DFT results

crystal; symmetry; method; result
C7H4Ag3O5P; P21/c; r2SCAN with spin–orbit coupling; "hole-band spin splitting 0.00 meV; valence-band spin-splitting coefficient α 0.00 eV Å; spin-orbit-induced spin splitting in the conduction band 0.00 meV; conduction-band spin-splitting coefficient α 0.00 eV Å"
orthorhombic H6Si2O; P2_12_12_1; r2SCAN+rVV10 shifted to the HSE06 gap; "photon energy hν at the 1 per micron onset of direct absorption 6.80 eV; theoretical optical absorption onset relative to Eg 0.17 eV; photon energy hν at the 10 per micron onset of direct absorption 7.46 eV; α at 589 nm (direct transitions only) 0.00 per μm; ideal PCE at 0.5 μm absorber thickness (direct transitions only) 0.0 %"
monoclinic EuCa2SbO6; Pc; r²SCAN; "300 K effective density of valence-band states NV 6e+20 per cm³; E(VB) − E(VB−1) in the spin channel of the valence-band maximum 0.00 eV; depth of the opposite-spin valence-band top below the VBM 0.26 eV"
rhombohedral Li3CmTe3; R-3; r2SCAN+rVV10; "average Li Bader charge 0.88 e; average Bader charge of Cm 1.66 e; average Te Bader charge -1.43 e"